Simulation summary

Crystal, System, Functional, Computed band gap [eV]
WP (tungsten phosphide), "(100) thin film, about 9 Å thick, with antimony in place of the outermost phosphorus", AM05, 0.00